First-principles data

Q: What does r2SCAN give for the (100) facet of LaGa<sub>2</sub>Al<sub>4</sub> (Cmmm, #65) (4.2 Å thick)?
A: The average nearest-neighbour interatomic distance is 2.695 Å, the height difference between the highest and lowest nuclei in the film is 2.465 Å and the minimum interatomic distance is 2.583 Å.

Task: estimate the PBEsol result for the (11-20) surface of SrCoNi2 (R-3m) (8.0 Å film).
Answer: average nearest-neighbour interatomic distance 2.438 Å, height difference between the highest and lowest nuclei in the film 6.200 Å and minimum interatomic distance 2.276 Å

Q: What does r2SCAN give for the (010) facet of Sr<sub>4</sub>Ca<sub>3</sub>Au<sub>2</sub> (C2/m, #12) (4.1 Å thick)?
A: The average nearest-neighbour interatomic distance is 2.989 Å, the height difference between the highest and lowest nuclei in the film is 4.708 Å and the minimum interatomic distance is 2.831 Å.

Task: estimate the HSE06+D3 result for a freestanding sheet of ordered MoSe<sub>1.5</sub>Te<sub>0.5</sub> (P2/m, #10) (3L).
Answer: average nearest-neighbour interatomic distance 2.537 Å, thickness between the outermost atoms 17.00 Å and avg. interlayer spacing 6.741 Å

Q: What does HSE06 give for the (001) surface of KAlS2 (C2/c) (10.1 Å film)?
A: The average nearest-neighbour interatomic distance is 2.454 Å, the height difference between the highest and lowest nuclei in the film is 9.020 Å and the minimum interatomic distance is 2.093 Å.

Q: What does HSE06 give for the (11-20) facet of ordered Ga<sub>0.75</sub>Al<sub>0.25</sub>N (R3m, #160) (6.3 Å thick)?
A: The average nearest-neighbour interatomic distance is 1.858 Å, the height difference between the highest and lowest nuclei in the film is 4.825 Å and the minimum interatomic distance is 1.783 Å.

Task: estimate the r2SCAN result for the (11-20) surface of In3AlN3P (P3m1) (3.5 Å film).
Answer: average nearest-neighbour interatomic distance 2.004 Å, height difference between the highest and lowest nuclei in the film 3.294 Å and minimum interatomic distance 1.787 Å

Task: estimate the PBEsol result for a (110)-oriented slab of ordered GaP<sub>0.5</sub>As<sub>0.5</sub> (about 10 Å thick, with antimony in place of the outermost arsenic).
Answer: average nearest-neighbour interatomic distance 2.378 Å, thickness between the outermost atoms 10.12 Å and d<sub>NN</sub> between a substituted site and the rest of the film 2.577 Å

Task: estimate the rVV10 result for a freestanding sheet of MnSnS<sub>4</sub> (P2/m, #10) (2L).
Answer: average nearest-neighbour interatomic distance 2.427 Å, thickness between the outermost atoms 8.432 Å and avg. interlayer spacing 5.580 Å

Q: What does r2SCAN give for the (100) facet of BaAg<sub>2</sub>Zn<sub>2</sub> (I4/mmm, #139) (7.1 Å thick)?
A: The average nearest-neighbour interatomic distance is 2.734 Å, the height difference between the highest and lowest nuclei in the film is 4.730 Å and the minimum interatomic distance is 2.442 Å.

Q: What does r2SCAN give for the (110) surface of Ir3ZnGa2 (P4/mmm) (8.5 Å film)?
A: The average nearest-neighbour interatomic distance is 2.551 Å, the height difference between the highest and lowest nuclei in the film is 6.741 Å and the minimum interatomic distance is 2.500 Å.

Task: estimate the r2SCAN result for the (10-10) facet of BaCu<sub>2</sub>Si (P6<sub>3</sub>/mmc, #194) (3.6 Å thick).
Answer: average nearest-neighbour interatomic distance 2.547 Å, height difference between the highest and lowest nuclei in the film 2.245 Å and minimum interatomic distance 2.333 Å

Task: estimate the HSE06 result for the (110) facet of zircon-type ScVO<sub>4</sub> (I4<sub>1</sub>/amd, #141) (4.8 Å thick).
Answer: average nearest-neighbour interatomic distance 1.756 Å, height difference between the highest and lowest nuclei in the film 4.364 Å and minimum interatomic distance 1.674 Å

Task: estimate the r2SCAN result for the (11-20) facet of C40 VSi<sub>2</sub> (9.8 Å thick).
Answer: average nearest-neighbour interatomic distance 2.456 Å, height difference between the highest and lowest nuclei in the film 8.999 Å and minimum interatomic distance 2.395 Å

Q: What does PBEsol give for a (010)-oriented slab of Sc<sub>7</sub>Rh<sub>2</sub>Se<sub>2</sub> (around 14 Å in thickness, indices relative to the ordered structure's axes, outermost Rh exchanged for Co)?
A: The average nearest-neighbour interatomic distance is 2.582 Å, the thickness between the outermost atoms is 12.30 Å and the d<sub>NN</sub> between a substituted site and the rest of the film is 2.401 Å.

Task: estimate the r2SCAN result for the (110) facet of MnNiSn (F-43m, #216) (10.2 Å thick).
Answer: average nearest-neighbour interatomic distance 2.498 Å, height difference between the highest and lowest nuclei in the film 8.366 Å and minimum interatomic distance 2.462 Å

Q: What does r²SCAN+D3(BJ) give for a freestanding sheet of MoVS<sub>3</sub>Se (Cm, #8) (1L)?
A: The average nearest-neighbour interatomic distance is 2.374 Å, the thickness between the outermost atoms is 3.175 Å, the lattice parameter a is 3.208 Å and the unit cell dimension b is 5.573 Å.

Q: What does PBEsol give for a (010)-oriented slab of Au<sub>2</sub>Ag<sub>6</sub>Sb (around 13 Å in thickness, indices relative to the ordered structure's axes, outermost Ag exchanged for Mg)?
A: The average nearest-neighbour interatomic distance is 2.798 Å, the thickness between the outermost atoms is 11.73 Å and the d<sub>NN</sub> between a substituted site and the rest of the film is 2.695 Å.

Task: estimate the HSE06+D3 result for an atomically thin sheet of Ga3TeSeS (No. 8) (2 layers).
Answer: average nearest-neighbour interatomic distance 2.432 Å, thickness between the outermost atoms 13.37 Å and avg. interlayer spacing 8.417 Å

Task: estimate the PBEsol result for the (010) facet of PtAg (Pmmn, #59) (9.4 Å thick).
Answer: average nearest-neighbour interatomic distance 2.733 Å, height difference between the highest and lowest nuclei in the film 7.274 Å and minimum interatomic distance 2.692 Å

Q: What does r2SCAN give for the (100) facet of ordered GaAs<sub>0.8</sub>Sb<sub>0.2</sub> (I-4, #82) (13.6 Å thick)?
A: The average nearest-neighbour interatomic distance is 2.485 Å, the height difference between the highest and lowest nuclei in the film is 12.74 Å and the minimum interatomic distance is 2.418 Å.

Q: What does r2SCAN give for the (10-10) facet of Hf<sub>3</sub>Zr<sub>3</sub>GaBi<sub>2</sub> (P-62m, #189) (13.2 Å thick)?
A: The average nearest-neighbour interatomic distance is 2.836 Å, the height difference between the highest and lowest nuclei in the film is 11.32 Å and the minimum interatomic distance is 2.673 Å.

Task: estimate the r2SCAN result for the (110) surface of Ti2CoCu (Fm-3m) (6.3 Å film).
Answer: average nearest-neighbour interatomic distance 2.501 Å, height difference between the highest and lowest nuclei in the film 4.304 Å and minimum interatomic distance 2.352 Å

Task: estimate the r2SCAN result for the (001) surface of HfNi4P2 (P42/mnm) (7.1 Å film).
Answer: average nearest-neighbour interatomic distance 2.271 Å, height difference between the highest and lowest nuclei in the film 5.479 Å and minimum interatomic distance 2.178 Å